{"compound": "rock-salt CuCl", "method": "a constant relaxation time in r2SCAN with spin-orbit coupling", "CRTA Seebeck coefficient α at a p-type doping level of 10²¹ cm⁻³ and 600 K [μV/K]": 259}